{"compound": "Co2ZrSi2", "space_group": "I4/mmm", "method": "DFT-PBEsol", "DOS within ~0.4 eV of E_F [states/eV per atom]": 0.571, "shear modulus (VRH average) [GPa]": 119.7, "VRH Young's modulus [GPa]": 299.6, "elastic stiffness constant C11 [GPa]": 333.4, "elastic stiffness constant C12 [GPa]": 131.8, "elastic stiffness constant C13 [GPa]": 130.9}
{"compound": "Au2RbAsS4", "space_group": "I222, no. 23", "system": "(1 0 0) slab, 9.3 Å thin film", "method": "DFT-PBEsol", "conduction band minimum below the vacuum level [eV]": 4.3}
{"compound": "MgLi2SiSeS3", "space_group": "Cm", "method": "DFT-PBEsol", "shear modulus (VRH average) [GPa]": 17.49, "VRH Young's modulus [GPa]": 46.30, "highest zone-center phonon frequency of the computed cell [1/cm]": 516.8, "excess enthalpy over a mechanical mixture of I-42m MgLi2SiS4 and I-42m MgLi2SiSe4 [meV per atom]": 2.925, "isotropic Poisson ratio (VRH)": 0.324, "polycrystalline longitudinal elastic wave velocity v_l [km s⁻¹]": 5.238}
{"compound": "Cu3SrBa2As3", "space_group": "R32, no. 155", "method": "PBEsol+D3", "remark": "doubtful: it includes the strain energy of another functional's geometry", "excess enthalpy over a mechanical mixture of P-6m2 SrCuAs and P-6m2 BaCuAs [meV per atom]": 10.18}
{"compound": "USbSe", "space_group": "P4/nmm", "system": "(100) surface, 4.1 Å film", "method": "PBEsol+SOC", "calculated band gap [eV]": 0.0}
{"compound": "PdAgS4", "space_group": "P2/c", "system": "(010) surface, 7.7 Å film", "method": "hybrid DFT (HSE06)", "remark": "doubtful: it includes the strain energy of another functional's geometry", "E_surf [J/m^2]": 0.1}
{"compound": "Nb2TaGe2", "space_group": "P4/mbm, no. 127", "method": "DFT-PBEsol", "cell volume per atom [Å3/atom]": 16}
{"compound": "V2Ta3C5", "space_group": "R-3m, no. 166", "system": "neutral Va_{C} (next to 6 V), 40-atom supercell", "method": "DFT (r2SCAN)", "DOS within ~0.4 eV of E_F [states/eV per atom]": 0.418}
{"compound": "TiWO4", "space_group": "I-4m2, no. 119", "system": "F_{O} (next to 2 Ti and 1 W), doped with 5% fluorine", "method": "PBEsol+DMFT", "largest paramagnetic-state d-shell local moment at long times [Bohr magnetons]": 0.035, "largest unscreened (instantaneous) d-shell local moment [Bohr magnetons]": 1.246}
{"compound": "WZnN2", "space_group": "P63mc, no. 186", "system": "Bi_{W}, 1 out of 8", "method": "SG4", "DOS within ~0.4 eV of E_F [states/eV per atom]": 0.157}
{"compound": "Co3Fe2Mn3", "space_group": "Pmm2, no. 25", "method": "rev-vdW-DF2", "remark": "doubtful", "DOS within ~0.4 eV of E_F [states/eV per atom]": 1.313, "degree of spin polarisation around E_F [%]": 11.31, "maximum site-projected spin moment [Bohr magnetons]": 1.120}
{"compound": "TlLu2F7", "space_group": "Cmmm, no. 65", "system": "(1 0 0) slab, 6.9 Å thin film", "method": "DFT-PBEsol", "E_surf [J/m^2]": 0.4}
{"compound": "Ru2MoHf3", "space_group": "P4/mmm, no. 123", "system": "(1 1 0) slab, 9.1 Å thin film", "method": "DFT (r2SCAN)", "avg. NN distance r_NN [angstrom]": 2.735, "z_max − z_min of the slab's atomic positions [angstrom]": 6.922, "minimum distance between any two atoms [angstrom]": 2.664}
{"compound": "YRhPt2", "space_group": "P4/mmm", "system": "neutral Pt vacancy, 32-atom cell, from the pure elements", "method": "DFT (r2SCAN)", "energy of formation [eV]": 2.0}
{"compound": "Al3CuNi2", "space_group": "P4/mmm, no. 123", "system": "(1 1 0) slab, 4.1 Å thin film", "method": "hybrid DFT (HSE06)", "remark": "doubtful", "DOS within ~0.2 eV of E_F [states/eV per atom]": 0.377}
{"compound": "zinc-blende CdS", "space_group": "F-43m, no. 216", "system": "Pd_{Cd}, 1 out of 16", "method": "DFT (r2SCAN)", "unit cell dimension a [angstrom]": 5.857, "⟨d_NN⟩ (dopant site, 4-fold coordination) [angstrom]": 2.425, "change in average atomic volume [%]": -1.086}
{"compound": "CuMgP", "space_group": "P63mc, no. 186", "system": "(11-20) slab, 5.9 Å thin film", "method": "r²SCAN+rVV10", "remark": "doubtful: the cells may differ in a second way, such as a distortion that only some of them made, so their differences needn't come from the stated change", "calculated band gap [eV]": 1.5}
{"compound": "Co2CdMgLi4N4", "space_group": "Pm, no. 6", "method": "DFT (r2SCAN)", "remark": "not the ground state", "shear modulus (VRH average) [GPa]": 65.29, "VRH Young's modulus [GPa]": 164.7, "maximum site-projected spin moment [Bohr magnetons]": 2.384, "isotropic Poisson ratio (VRH)": 0.261, "polycrystalline longitudinal elastic wave velocity v_l [km s⁻¹]": 6.666, "polycrystalline shear wave velocity [km s⁻¹]": 3.792}
{"compound": "CoIr", "system": "(010) slab, t_film ≈ 8 Å, surface ∥ parent {0001}_hex", "method": "PBEsol+DMFT", "largest paramagnetic-state d-shell local moment at long times [Bohr magnetons]": 0.796, "largest unscreened (instantaneous) d-shell local moment [Bohr magnetons]": 1.661, "quasi-particle mass in units of the bare band mass": 1.764}
{"compound": "Sn2GeS3Se3", "space_group": "P3m1, no. 156", "system": "Cl_{Se} (site 2 of 3), 1 out of 12", "method": "DFT (LDA)", "substitution energy [eV]": -1.4}
{"compound": "Al8CuMoTa", "space_group": "Cm, no. 8", "system": "neutral v_{Al} (next to 8 Al, 2 Mo and 2 Ta), 33-atom supercell", "method": "SG4", "remark": "doubtful: the average over energy may be far from the value at the Fermi level itself, and can even change the other way", "DOS within ~0.4 eV of E_F [states/eV per atom]": 0.328}
{"compound": "CoAs2O6", "space_group": "P-31m, no. 162", "system": "(10-11) slab, 9.1 Å thin film", "method": "PBEsol+SOC", "remark": "not the ground state", "maximum site-projected spin moment [Bohr magnetons]": 2.618, "maximum on-site orbital magnetic moment (absolute value) [Bohr magnetons]": 0.190}
{"compound": "In2FeO4", "space_group": "I41/amd, no. 141", "system": "Cu_{Fe}, 1 out of 4", "method": "DFT (r2SCAN)", "DOS within ~0.4 eV of E_F [states/eV per atom]": 0.340, "degree of spin polarisation around E_F [%]": -69.45, "net spin magnetisation per cell [Bohr magnetons]": 13.14, "maximum site-projected spin moment [Bohr magnetons]": 3.842}
{"compound": "Ni4Pd4Rh", "system": "(100) slab, ≈8-Å-thick layer, indices in the ordered crystal's lattice basis", "method": "DFT (r2SCAN)", "DOS within ~0.2 eV of E_F [states/eV per atom]": 0.772, "degree of spin polarisation around E_F [%]": -63.51, "maximum site-projected spin moment [Bohr magnetons]": 1.075}
{"compound": "AlOsMoLi", "space_group": "F-43m, no. 216", "system": "(1 1 0) slab, 10.6 Å thin film", "method": "DFT-PBEsol", "DOS within ~0.2 eV of E_F [states/eV per atom]": 0.645}
{"compound": "NbAg6SbSe6Te2", "space_group": "R3m, no. 160", "method": "DFT (r2SCAN)", "cell volume per atom [Å3/atom]": 33}
{"compound": "SiGe", "space_group": "C2, no. 5", "method": "hybrid DFT (HSE06)", "unit cell dimension a [angstrom]": 12.40, "lattice parameter b [angstrom]": 5.545, "cell parameter along the c axis [angstrom]": 8.773, "theoretical density [g/cm³]": 3.919, "avg. NN distance r_NN [angstrom]": 2.380, "lattice parameter β (conventional cell) [degrees]": 135.0}
{"compound": "Pd5Mo", "system": "(10-10) slab, t_film ≈ 8 Å, surface ∥ parent {11-20}_hex", "method": "DFT (r2SCAN)", "vacuum work function [eV]": 4.7}
{"compound": "InCa3O", "space_group": "P63/mmc, no. 194", "method": "MACE-MPA-0 (machine-learned potential)", "shear modulus (VRH average) [GPa]": 12.30, "VRH Young's modulus [GPa]": 33.14, "elastic stiffness constant C11 [GPa]": 69.69, "elastic stiffness constant C12 [GPa]": 34.57, "elastic stiffness constant C13 [GPa]": 7.74, "elastic stiffness constant C33 [GPa]": 86.96}
{"compound": "Cu2PdY3", "space_group": "P4/mmm, no. 123", "method": "hybrid DFT (HSE06)", "calculated band gap [eV]": 0.0}
{"compound": "Ca2Ag4Al5", "space_group": "Fmmm", "method": "DFT (r2SCAN)", "unit cell dimension a [angstrom]": 5.461, "lattice parameter b [angstrom]": 9.449, "cell parameter along the c axis [angstrom]": 17.26}
{"compound": "Pd3PtTe8", "space_group": "P-3m1, no. 164", "method": "DFT (r2SCAN)", "DOS within ~0.4 eV of E_F [states/eV per atom]": 0.445}